Simulation summary

## Sc₃Sb₂S in P-3m1, no. 164, neutral antimony antisite on the scandium site (next to 6 Sb), 24-atom cell
HSE06 results
DOS within ~0.4 eV of EF: 0.263 states/eV per atom

## HfPdCu(110) slab in P4/mmm, no. 123, 7.1 Å film
r²SCAN+SOC results
WF: 4.32 eV

## Ca₉Sn₃O₂ in P-3m1, no. 164, gallium-for-tin substitution (site 2 of 2), 1 in 6
HSE06 results
remark: doubtful: the k-mesh, or the interpolation on it, may be too coarse
calculated maximum gap around the Fermi energy: 0.261 eV
calculated energy separation between the highest filled and lowest empty states: 0.000 eV
net magnetic moment of the simulation cell (spin only): 0.500 Bohr magnetons
largest on-site spin moment: 0.051 Bohr magnetons

## CaPb₄TeSe₄ in I4/m, no. 87
GFN1-xTB (tight binding) results
volume: 25.9 Å³ per atom

## Co₃CuAl in P2/m, no. 10
vdW-DF results
remark: doubtful: it includes the strain energy of another functional's geometry
E_mix (ref. Cu₄Al and Co₄Al, both R-3m): 59.67 meV atom⁻¹

## WMoS₄ in Cmm2, no. 35, free-standing 2D crystal, 2 layers
HSEsol results
electron affinity: 4.11 eV

## InGa₃Se₄Te₄ in P1, no. 1
r2SCAN results
hole effective mass (harmonic mean over directions): 0.392 mₑ

## Rh₅Cu(010) slab in C2/m, no. 12, 7.5 Å film
WC results
WF: 4.99 eV

## Ca₃Ni₂Ga₄(010) slab in C2/m, no. 12, 4.3 Å film
LDA results
DOS within ~0.2 eV of EF: 0.613 states/eV per atom

## Sr₅MgIn₄, (110)-oriented slab, about 9 Å thick, with Ga for the outermost In
PBEsol results
average nearest-neighbor distance ⟨dNN⟩: 3.344 Å
geometric thickness (center to center of the outermost atoms): 5.697 Å
nearest-neighbor distance between a substituted site and the rest of the film: 3.211 Å

## Al₂B₂N₃As in Cm, no. 8
HSE06 results
DOS within ~0.2 eV of EF: 0.086 states/eV per atom

## Sn₄S₃SeTe₄ in P3m1, no. 156
OFR2 results
DOS within ~0.4 eV of EF: 0.295 states/eV per atom

## Nb4Ru4C3N in I4mm
PBEsol results
remark: doubtful: the cell and its end members may not have kept one structure
E_mix (ref. NbRuN and NbRuC, both P4/nmm): -1.388 meV atom⁻¹

## Ta₂W₃Mo₄ in P-3m1, no. 164
PBEsol results
bulk elastic modulus: 282 GPa

## Fe₂CoSn in F-43m, no. 216, indium-for-tin substitution, 1 in 8
r²SCAN+rVV10 results
DOS within ~0.4 eV of EF: 0.713 states/eV per atom
spin polarization near the Fermi level: -52.08 %
net magnetic moment of the simulation cell (spin only): 51.32 Bohr magnetons
largest on-site spin moment: 2.949 Bohr magnetons

## SrMnTeO₆ in P312, no. 149, neutral hydrogen in an interstitial position, 27-atom cell
PBEsol results
net magnetic moment of the simulation cell (spin only): 8 Bohr magnetons
largest on-site spin moment: 2.308 Bohr magnetons

## CaPtGe in P213
HSE06 results
DOS within ~0.4 eV of EF: 0.220 states/eV per atom
Voigt–Reuss–Hill shear modulus: 10.80 GPa
Young's modulus E in the Hill approximation: 30.98 GPa
elastic constant C11: 81.77 GPa
elastic constant C12: 77.22 GPa
elastic constant C44: 26.09 GPa

## Cd₃Se₂Te(100) slab in Imm2, no. 44, 13.2 Å film
HLE17 results
electron affinity: 5.08 eV

## RhBi₄(110) slab in P4/nbm, no. 125, 19.9 Å film
HSE12s results
calculated energy band gap: 0.00 eV
measured: bulk RhBi4 (hexagonal): band gap 0 eV (a metal, no gap)

## Lu₂Sc₂CS₃ in Cmmm, no. 65
HSE06 results
DOS within ~0.4 eV of EF: 0.233 states/eV per atom

## cubic AlN in F-43m, no. 216, tellurium-for-aluminum substitution, 1 in 27
HSE06 results
remark: doubtful: it includes the strain energy of another functional's geometry
ΔE_sub: 10.15 eV

## VSn2S4Se2 in C2/m, sheet, 2 layers
BEEF-vdW results
ionization energy: 6.21 eV

## Cu₃Si₂(10-11) slab in R-3m, no. 166, 6.9 Å film
HISS results
calculated energy band gap: 0.00 eV

## CsMg₄As₃ in P4/mmm, no. 123, neutral vacancy on the cesium sublattice, 32-atom cell
r2SCAN results
average outward relaxation of the first-neighbor shell around the defect: -0.001 Å
largest host-atom relaxation distance: 0.084 Å